Computed values

Task: estimate the PBEsol on r2SCAN+rVV10 geometries result for a wurtzite Al₀.₆₇Sc₀.₃₃N(0001) film sandwiched between two Mo(110) electrodes under short-circuit boundary conditions (8 cation planes thick, ordered alloy with zigzag chains of the rarer cation, bcc Mo strained to fit the film, abrupt single-domain model, with Al in place of all the outermost cations at its top interface, polarized away from the top interface) (remark: the same calculation in HSE06 missed its lab check).
Answer: n-type Schottky barrier with polarisation pointing away from the interface 0.73 eV, electron Schottky barrier height with polarization pointing toward the interface 1.19 eV, hole barrier height for polarization directed away from the interface 2.17 eV and hole SBH at the interface on the head side of the polarization vector 1.71 eV

Q: What does r²SCAN give for the (001) facet of palladium monosilicide (Pnma, No. 62) (MnP-type structure, axes b < a < c, 18.4 Å slab, with a stepped cut in a cell of 6.56 × 6.56 Å at 116°, for the Pd atom 0.99 Å below the outermost atom)?
A: The Bader effective charge Q is -0.68 e and the shortest Pd-Si interatomic distance is 2.391 angstrom.

Q: What does ωB97M-V//r2SCAN+rVV10 give for the etch step (*N)2(*NH)SiF + HF(g) + H2O(g) → (*N)2SiF2···*NH2 + H2O(g) (HF adding across the Si-N back bond (to *NH), with H2O as the proton's relay) on β-Si₃N₄ (0001) slab with 6.0 surface NH₂ and 6.0 surface NH per square nanometer (periodic surface cell, 1.50 nm² in area) (remark: not checked against measurements)?
A: The joint adsorption energy of both molecules prior to reaction, with negative values for bound states is -1.23 eV, the ΔE_rxn (separated reactants → separated products) is 0.22 eV, the energy of the adsorbed products relative to the separated reactants, before desorption is -0.35 eV and the product desorption energy is 0.57 eV.

Q: What does DD-PBE0 on HSE06 geometries give for a pair made of Al at the La position and Sr at the La position (AlLa–SrLa) in hexagonal lanthana (charge 0, spin 1/2, about C1 symmetry, nucleus: Sr with 6 O at 2.39 to 2.81 Å, part of the defect, 5.46 Å from the atom with the most spin) (remark: a lower, rearranged state exists; the isotropic part lacks core polarization)?
A: The strontium-87 Fermi-contact hyperfine coupling is 0.25 MHz and the ⁸⁷Sr anisotropic hyperfine coupling b (A∥ = a + 2b) is -0.06 MHz.

Q: What does r²SCAN give for substitutional S (SGe) in diamond-cubic germanium (Fd3̄m, No. 227) (most favourable atomic arrangement for each defect charge)?
A: The elastic dipole P at charge +1, Fermi level at the valence band maximum, with P_ij = P δ_ij (positive for expansion of the host) is 2.8 eV.

Q: What does LC-ωPBE-D3(BJ)/SMD//B3LYP-D4 with no outer waters give for the aqueous conversion of [Sn(C6H5O7)(OH)2(H2O)]⁻ (octahedral, singlet, ligand bound by 1 alcohol O and 2 carboxyl O, protonated at carboxyl O) to [Sn(C6H6O7)(OH)3(H2O)]⁻ (octahedral, singlet, ligand bound by 1 alcohol O and 1 carboxyl O, protonated at carboxyl O ×2) (balanced by liquid water; ligand, in any protonation state: citrate) (remark: not checked against measurements)?
A: The change in standard Gibbs free energy at 25 °C is 34.0 kJ/mol.

Q: What does r2SCAN+rVV10 give for a metal-ferroelectric-metal stack of (111)-oriented Pca2_1 Hf₀.₅Zr₀.₅O₂ and Pt(111) electrodes at zero bias (6 cation planes thick, ordered alloy, fcc Pt strained to fit the film, abrupt single-domain model, polarization counted from cubic fluorite, with W in place of all the outermost cations and 1 O added for each outermost cation at its top interface, polarized away from the top interface) (remark: not checked against measurements; an electrode reconstructed; sensitive to spin; the film became distorted at an interface)?
A: The electric field across the film thickness (negative when opposing the polarisation) is 1.0 MV/cm.

Q: What does binary-encounter-Bethe (BEB) theory on G0W0 levels//ωB97X-D3(BJ) give for gaseous WF2(OH) (name: difluoro(hydroxo)tungsten) (remark: not checked against measurements; a ground state's spin is unsure)?
A: The σ_ion (total, electron impact, 10 eV) is 0.224 Å², the σ_ion (total, electron impact, 12 eV) is 0.630 Å², the σ_ion (total, electron impact, 15 eV) is 1.32 Å², the σ_ion (total, electron impact, 20 eV) is 3.17 Å², the σ_ion (total, electron impact, 30 eV) is 5.95 Å² and the σ_ion (total, electron impact, 50 eV) is 8.49 Å².

Task: estimate the PBE0-D3(BJ)//ωB97X-D3(BJ) result for the post-reaction complex of the ligand exchange IrCl₃ + Al(C₂H₅)₃ → Ir(C₂H₅)Cl₂ + Al(C₂H₅)₂Cl in the gas phase (triplet spin state) (remark: not checked against measurements; strong spin-orbit coupling is left out).
Answer: enthalpy change from the free reactants at 298 K -295.7 kJ/mol

Q: What does r²SCAN give for a Ga vacancy near the interface of SiO2 on the polar faces of GaN (6.0 Å into the GaN from interface 1, the Ga face, (0001), of GaN against SiO2, at a site bonded to 4 N) (remark: one site in one model; the defect moves or rebonds away from this site; not converged with the cell's size; an unsure charge correction; the same calculation in HSE06 missed its lab check)?
A: The (+3/0) charge transition level above the VBM of GaN is 0.35 eV.

Task: estimate the PBEsol ΔSCF on HSE06 geometries result for an O atom (bonded to 4 Al at 1.86 to 1.95 Å; 5.0 Å from the defect's centre; 5.2 Å into the amorphous Al2O3 from the interface) at an O vacancy (charge +2; 1.9 Å into the amorphous Al2O3 from the interface) in a stack of amorphous Al₂O₃ on cubic bixbyite In₂O₃(001) (remark: atoms' shifts narrowly missed their lab check; one small model of the interface; includes a wider rearrangement of the stack).
Answer: E_B(O 1s, with defect) − E_B(O 1s, same atom without defect) 1.41 eV, initial-state O 1s binding energy shift relative to the same atom in the defect-free structure 1.45 eV and final-state component of the O 1s CLS vs. the same atom in the defect-free cell -0.04 eV

Task: estimate the rev-vdW-DF2 result for the reaction 3 Mo(C6H6)2(g) + 6 SiH2Cl2(g) → Mo3Si(s) + 6 C6H6(g) + SiCl4(g) + 4 SiCl2(g) + 6 H2(g) (remark: this method missed its lab check, putting depositions too far uphill).
Answer: ΔE_elec of reaction -0.27 eV

Q: What does ωB97M-V//ωB97X-D3(BJ) give for gas-phase electron-attachment dissociation of GeH₃[N(SiMe3)2] into GeH₃ + [N(SiMe3)2]⁻ (hmds: bis(trimethylsilyl)amido) (remark: not checked against measurements)?
A: The thermochemical reaction threshold ΔE(0 K) is 1.17 eV.

Task: estimate the CCSD(T)//ωB97X-D3(BJ) result for the homogeneous gas-phase protolytic reaction between BCl₃ and PH₃ producing BCl₂PH₂ and HCl (remark: the same calculation in ωB97M-V missed its lab check on activation energies).
Answer: 298 K activation enthalpy for the singlet channel measured from the separated-reactant asymptote 138.7 kJ/mol

Q: What does r2SCAN-D4//ωB97X-D3(BJ) give for the product complex of the gas-phase ligand exchange Hf(CH3O)4 + Zn(C2H5)2 → Hf(C2H5)(CH3O)3 + Zn(C2H5)(CH3O) (singlet) (remark: not checked against measurements)?
A: The enthalpy change from the free reactants at 298 K is -57.3 kJ/mol.

Q: What does r2SCAN+rVV10 give for a surface Cu atom (bonded to 9 Cu, and to C of the adsorbate; level with the adsorbate-free surface's top heavy atom) beside intact adsorbed dicobalt hexacarbonyl tert-butylacetylene on adsorbate-free Cu(111) (adsorbed at a surface density of 0.67 × 10¹⁴ per cm²) (remark: partly dissociated, with a bond stretched by over 18%)?
A: The length of the shortest copper–copper bond is 2.48 angstrom, the length of the longest copper–copper bond is 2.59 angstrom and the Cu–C(ads) bond length is 2.19 angstrom.

Q: What does rev-vdW-DF2 give for the band of the C-C stretch of CH3 bonded to C (the lower in wavenumber of 2 such; one mode per cell) at the reacting site after the step AsH2C(CH3)3(g) → AsHC(CH3)3* + H* (at two bonded surface atoms (bare Al and bare As)) on clean AlAs(110) (computational cell 1.4 nm² in area) (remark: the product may have lower forms)?
A: The average interatomic distance in the bonds that stretch is 1.529 angstrom.

Q: What does PBEsol on HSE06 geometries give for Si on As's site next to Zn on Ga's site in zinc-blende GaAs (F-43m) (charge -1, spin 1/2, about C3v symmetry, nucleus: Ga with 4 As at 2.45 to 2.46 Å, 6.18 Å from the atom with the most spin, mean of 3 alike) (remark: the isotropic part lacks core polarization)?
A: The ⁶⁹Ga isotropic hyperfine coupling is 27.2 MHz and the dipolar hyperfine coupling T(⁶⁹Ga) (A∥ = A_iso + 2T) is 4.91 MHz.

Q: What does r2SCAN ΔSCF on r2SCAN+rVV10 geometries give for an N atom (bonded to 2 C and Hf; one of 4 alike) of intact adsorbed Hf(NEt2)4 on hydroxylated monoclinic HfO2(-111), with 2.3 terminal OH and 2.3 bridging OH per nm² (coverage 0.57 per nm²) (remark: its lab check passed, but had no case like this; at best metastable, as a reacted form is lower)?
A: The N 1s BE (vs. E_vac of the adsorbate-free surface, one-point calibration to experiment) is 401.96 eV.

Task: estimate the r2SCAN on r2SCAN+rVV10 geometries result for an F atom (bonded to C, and to Zr of the surface) of intact adsorbed CHF3 on hydroxylated m-ZrO₂(1̄11) at a bridging OH coverage of 4.5 nm⁻² (adsorbed at a surface density of 0.75 × 10¹⁴ per cm²).
Answer: ground-state q_Bader(F) -0.69 e, final-state partial charge on F from Bader analysis, including the charge of the core hole 0.04 e and gain in QTAIM electron population of the adsorbate due to the core hole (exaggerates the charge transfer) 0.09

Q: What does PBEsol on HSE06 geometries give for a pair made of Mg at the Al position and Mg at the Al position (MgAl–MgAl) in α-aluminum oxide (charge +1, spin 3/2, about C1 symmetry, nucleus: Mg with 6 O at 1.94 to 2.18 Å, part of the defect, 1.99 Å from the atom with the most spin) (remark: the ground state is unsure; the isotropic part lacks core polarization)?
A: The ²⁵Mg isotropic hyperfine coupling constant is 1.55 MHz and the b(²⁵Mg) = (A∥ − a)/2 is -0.18 MHz.

Q: What does r2SCAN-D4//ωB97X-D3(BJ) give for the gas-phase ion-pair formation e⁻ + WCl4(OiPr)2 → WCl3(OiPr)2⁺ + Cl⁻ + e⁻ (remark: not checked against measurements)?
A: The thermochemical reaction threshold ΔE(0 K) is 6.21 eV.

Task: estimate the RPBE//rev-vdW-DF2 result for Ir(EtCp)(CO)2 adsorbed on Ir(111) precovered with 7.4 O per nm² (slab area 1.61 × 10⁻¹⁴ cm² per cell) (remark: the same calculation in rev-vdW-DF2 missed its lab check on clean surfaces).
Answer: adsorption energy (negative values indicate binding) 0.64 eV

Q: What does r2SCAN+rVV10 give for the band of the rock of SiH3 bonded to Si (2 modes per cell) at the reacting site after the step Si2H6(g) → Si2H5* + H* (at two neighbouring top atoms (bare Si and bare Si)) on otherwise hydrogen-covered silicon (111) face (computational cell 1.2 nm² in area) (remark: not checked against measurements; the product may have lower forms)?
A: The I_IR per cell (E ⊥ surface) is 13 km/mol.

Task: estimate the HSE06 ΔSCF on r2SCAN geometries result for a pair made of B at the In position and an interstitial H atom (B_In–Hᵢ) in zinc-blende indium phosphide (F4̄3m, No. 216) (charge +1, atom: P with 1 B at 1.96 Å and 3 In at 2.64 to 2.66 Å, 2.0 Å from the defect) (remark: such values missed their lab check, which had only other elements; one k-point can split like atoms by about 0.3 eV).
Answer: P 2p BE shift vs. pristine crystal 0.75 eV

Q: What does RPBE ΔSCF on r2SCAN+rVV10 geometries give for a surface Pd atom (bonded to H and 9 Pd; level with the adsorbate-free surface's top heavy atom; one of 4 alike) beside reacted H2 (split into 2 × H (on Pd)) on adsorbate-free Pd(111) (adsorbed at a surface density of 0.95 × 10¹⁴ per cm²) (remark: other products may be lower)?
A: The Pd 3d5/2 BE (vs. E_F, one-point calibration to experiment) is 335.02 eV and the Pd 3d5/2 CLS relative to the substrate component is -0.06 eV.

Task: estimate the RPBE on r2SCAN+rVV10 geometries result for Re adatom on a free-standing 1H-MoTe₂ monolayer containing a single top-layer Te vacancy (remark: not checked against measurements; the top is a crossing of two electronic states; from below, a trap on the path costs more to leave; assumes that the spin changes freely; this method shows no barrier at that structure).
Answer: bottom-to-top penetration barrier (E_b) from the as-landed adsorbed state -0.15 eV

Task: estimate the HSE06 on r2SCAN geometries result for a Zn atom (with a share of the trapped electrons; neighbours O at 1.95, 2.01 and 2.07 Å; nearest metal Zn at 2.53 Å; 1.65 Å from the defect) at an O vacancy (charge 0; the missing O was bonded to 1 In and 3 Zn; nearest metals Zn at 1.5 Å, Zn at 1.7 Å, Zn at 1.8 Å, In at 2.8 Å and In at 2.9 Å) in amorphous indium zinc oxide with an atomic In:Zn ratio of 1:2 (remark: such values missed their lab check; a learned potential made the glass).
Answer: C_Q(⁶⁷Zn) 10.2 MHz and asymmetry η_Q of the quadrupole coupling tensor 0.70

Q: What does rev-vdW-DF2 give for an adlayer of NH₂ on the Al termination of NiAl(100) (slab area 1.0 × 10⁻¹⁴ cm² per cell)?
A: The work function of the adsorbate-covered surface at 1.0 per nm² is 3.86 eV, the mean atoms-in-molecules (Bader) net charge per adsorbate at 1.0 per square nanometre is -0.89 e, the work function of the adsorbate-covered surface at 4.0 per nm² is 2.97 eV, the mean atoms-in-molecules (Bader) net charge per adsorbate at 4.0 per square nanometre is -0.91 e, the work function of the adsorbate-covered surface at 6.0 per nm² is 2.71 eV and the mean atoms-in-molecules (Bader) net charge per adsorbate at 6.0 per square nanometre is -0.91 e.

Q: What does HSE06 on r2SCAN geometries give for an O atom (bonded to 4 In; 2.80 Å from the defect) at interstitial H (charge -1; as a hydroxyl; nearest metals In at 2.6 Å, In at 2.7 Å, In at 2.8 Å, In at 2.8 Å and In at 2.9 Å) in glassy In₂O₃ (remark: such values missed their lab check; a learned potential made the glass; metals trap two of the electrons, and in HSE06 such forms are almost never as stable as charge +1; includes a lasting rearrangement of the glass)?
A: The electric quadrupole coupling constant C_Q of the O-17 nucleus is -3.37 MHz.

Q: What does GGA-PBEsol give for randomly distributed substitutional In on Mo sites in molybdenum (Im3̄m, No. 229) (12.0 defects per 100 lattice sites)?
A: The D_calc is 10.4 g cm⁻³ and the volume change relative to the perfect crystal with the same number of lattice sites (uncertainty at least 0.5 percentage points) is 3.4 %.

Task: estimate the r²SCAN result for an interstitial I atom (Iᵢ) in tantalum nitride (P6̄m2, No. 187) (most stable, I replaces an N atom and kicks it out, 4 N and 6 Ta around I, host N displaced off lattice sites, μ_I from HI decomposing to give off H₂) (remark: not checked against measurements; the small cell strains the interstitial, raising its energy).
Answer: dissolution energy neglecting zero-point vibrations 16.16 eV and heat of solution with zero-point correction 16.20 eV